{"compound": "C14H14CdCl2N2O", "space_group": "P-1, no. 2", "method": "r2SCAN+rVV10", "average partial charge on nitrogen by Bader partitioning [e]": -1.36, "average partial charge on hydrogen by Bader partitioning [e]": 0.08, "average partial charge on cadmium by Bader partitioning [e]": 1.16, "average partial charge on carbon by Bader partitioning [e]": 0.21, "average partial charge on oxygen by Bader partitioning [e]": -1.17, "average partial charge on chlorine by Bader partitioning [e]": -0.67}